At the MS1 level, a neutral magnesium-on-titanium antisite defect in Cu$_4$MgTi in P4/mmm, No. 123 (24-atom cell) (remark: doubtful) shows a net spin magnetic moment per cell of 1.256 μ_B.
According to r²SCAN, an iron atom occupying a manganese lattice site in Cr$_3$GaMn$_2$S$_8$ in R$\bar{3}$m, No. 166 (1 in 4) has a net spin magnetic moment per cell of 1 μ_B and a highest spin magnetic moment among all atomic sites of 4.260 μ_B.
At the GGA-PBEsol level, a germanium atom occupying a phosphorus lattice site (site 1 of 2) in alpha-N$_5$P$_3$ in C2/c, No. 15 (1 in 12) (remark: doubtful: the moment doesn't fit the electron count, so bands are partly filled on this k-mesh) shows a net spin magnetic moment per cell of 0.871 μ_B and a highest spin magnetic moment among all atomic sites of 0.124 μ_B.
According to r2SCAN+D3(BJ), a vanadium atom occupying a copper lattice site in stannite CdCu$_2$Se$_4$Sn in I$\bar{4}$2m, No. 121 (1 in 8) (remark: doubtful: the moment doesn't fit the electron count, so bands are partly filled on this k-mesh) has a net spin magnetic moment per cell of 3.482 μ_B and a highest spin magnetic moment among all atomic sites of 2.509 μ_B.
According to r2SCAN+rVV10, Mn substituting for Bi in Bi2Ge3O9 in P63/m (1 in 4) has a net spin magnetic moment per cell of 4 μ_B and a highest spin magnetic moment among all atomic sites of 3.308 μ_B.
At the r2SCAN+rVV10 level, Hg substituting for Ga in Ga2MnWO8 in Cmmm (1 in 8) (remark: doubtful) shows a net spin magnetic moment per cell of 11 μ_B.
According to r2SCAN+rVV10, a neutral nickel-on-iodine antisite defect in ILiNi$_2$O$_6$ in R3, No. 146 (40-atom cell) has a net spin magnetic moment per cell of 3 μ_B and a highest spin magnetic moment among all atomic sites of 1.649 μ_B.
At the r²SCAN level, a carbon atom occupying a nitrogen lattice site (site 3 of 7) in InN$_7$Sc$_5$Y in Cm, No. 8 (1 in 28) (remark: doubtful: the moment doesn't fit the electron count, so bands are partly filled on this k-mesh) shows a net spin magnetic moment per cell of 0.667 μ_B and a highest spin magnetic moment among all atomic sites of 0.230 μ_B.